Simulation summary

formula, case, method, remark, energy of segregation from the same kind of site in bulk NiAl to the most stable site (negative if bound) [eV]
Ni-site Ru in the Σ5 (310)/[001] symmetric tilt GB of NiAl with the CsCl structure, GB solute coverage = 1.29 atoms nm⁻², r2SCAN, not checked against measurements, -0.40